Formula; Symmetry; Case; Theory; Remark; Electron affinity (EA) [eV]
TiRuO3; P21/m; (110) surface, 10.8 Å film; rev-vdW-DF2; -; 4.63
Hf3ZrS2Se6; -; neutral Hf vacancy (site 3 of 3) in a sheet, 36-atom cell; HSEsol; doubtful; 4.80